Computed values

crystal & symmetry & functional & K$_{0}$ [GPa] \\
\hline
SnPbSe2 & P4/mmm & PBEsol & 56 \\
Sn$_{2}$PbSSe$_{2}$ & No. 156 & PBEsol & 57 \\
ordered Cd$_{0.5}$Zn$_{0.25}$Hg$_{0.25}$S$_{0.25}$Se$_{0.75}$ & No. 6 & Stillinger-Weber (force field) & 59 \\
Cd3HgSe3S & Pm & PET-MAD-S 1.6+D3(BJ) (machine-learned potential) & 53 \\
ordered CdTe$_{0.75}$Se$_{0.25}$ & No. 215 & bond-order (force field) & 40 \\
ordered BaZr$_{0.5}$Ti$_{0.5}$O$_{3}$ & No. 123 & r2SCAN & 173 \\
ordered Al$_{0.5}$In$_{0.5}$Sb$_{0.75}$As$_{0.25}$ & No. 35 & PBEsol & 51 \\
GaAl2AsSb2 & Imm2 & PET-MAD-S 1.6 (machine-learned potential) & 55 \\